DFT results

Calculations on Ag2Mn2GeS6 (space group No. 12) with r2SCAN meta-GGA yield a G of 20.8 GPa, a Young's modulus of 53.6 GPa, a lateral contraction ratio ν of 0.29, a mass per unit volume of 4.57 g/cm^3, a bulk modulus B of 32.5 GPa and a universal anisotropic index of 4.6. With r2SCAN meta-GGA, we obtain for PdPt3Zn4 (space group No. 139) a G of 70.3 GPa, a Young's modulus of 187 GPa, a lateral contraction ratio ν of 0.33, a mass per unit volume of 14 g/cm^3, a bulk modulus B of 187 GPa and a universal anisotropic index of 0.65.